First-principles data

Compound & Symmetry & Theory & Remark & m$_{h}$* (harmonic average over directions) [m₀] \\
\hline
Sr3HfF10 & Pmmm & PBEsol & doubtful & 2.916 \\